Q: What does r²SCAN give for Y6As3P2Te [C2/m]?
A: The band centre from the Fermi level (filled shells, P 3p) is -2.89 eV, the electrons per atom (filled shells, Te 5s) is 1.6, the band centre from the Fermi level (filled shells, Te 5s) is -12.55 eV, the electrons per atom (filled shells, Te 5p) is 4.5 and the band centre from the Fermi level (filled shells, Te 5p) is -4.15 eV.

Q: What does r²SCAN give for Ag2Nb3TeS6 [Amm2]?
A: The band centre from the Fermi level (filled shells, Te 5p) is -2.67 eV, the electrons per atom (filled shells, S 3p) is 4.4 and the band centre from the Fermi level (filled shells, S 3p) is -3.79 eV.

Q: What does r2SCAN+rVV10 give for Ba2GaSnS5 [Cmc2_1]?
A: The band centre from the Fermi level (filled shells, Sn 5s) is -6.70 eV, the electrons per atom (filled shells, Sn 5p) is 1.8, the electrons per atom (filled shells, S 3p) is 4.9 and the band centre from the Fermi level (filled shells, S 3p) is -3.11 eV.

Task: estimate the r2SCAN+rVV10 result for Sn3Te2S [Immm].
Answer: band centre from the Fermi level (filled shells, Te 5p) -3.36 eV, electrons per atom (filled shells, S 3p) 4.6 and band centre from the Fermi level (filled shells, S 3p) -3.74 eV

Task: estimate the r2SCAN+rVV10 result for Sn3SeS2 [Immm].
Answer: band centre from the Fermi level (filled shells, S 3p) -3.96 eV

Q: What does r²SCAN give for Ti2SnC MAX phase [P6_3/mmc]?
A: The band centre from the Fermi level (filled shells, C 2p) is -3.76 eV.

Q: What does r2SCAN+rVV10 give for La4SnSe2S [Imma]?
A: The band centre from the Fermi level (filled shells, Sn 5p) is -1.43 eV, the electrons per atom (filled shells, Se 4p) is 4.5, the band centre from the Fermi level (filled shells, Se 4p) is -4.18 eV, the electrons per atom (filled shells, S 3p) is 4.6 and the band centre from the Fermi level (filled shells, S 3p) is -4.37 eV.

Q: What does r2SCAN+rVV10 give for Sn4AsSe3 [I4/mmm]?
A: The band centre from the Fermi level (filled shells, As 4p) is -3.06 eV, the electrons per atom (filled shells, Se 4p) is 4.5 and the band centre from the Fermi level (filled shells, Se 4p) is -3.52 eV.

Q: What does r²SCAN give for ScHfSnC [P-3m1]?
A: The band centre from the Fermi level (filled shells, Sn 5p) is -2.94 eV, the electrons per atom (filled shells, C 2p) is 3.4 and the band centre from the Fermi level (filled shells, C 2p) is -3.03 eV.

Q: What does r2SCAN+rVV10 give for La4As3S [Cmmm]?
A: The band centre from the Fermi level (filled shells, As 4p) is -2.37 eV, the electrons per atom (filled shells, S 3p) is 4.6 and the band centre from the Fermi level (filled shells, S 3p) is -4.25 eV.

Q: What does r2SCAN+rVV10 give for CoInSn2Te [P4/mmm]?
A: The band centre from the Fermi level (filled shells, Te 5p) is -2.25 eV.

Q: What does r2SCAN+rVV10 give for Sr2CaIn2Bi4 [C2/m]?
A: The band centre from the Fermi level (filled shells, Bi 6p) is -2.67 eV.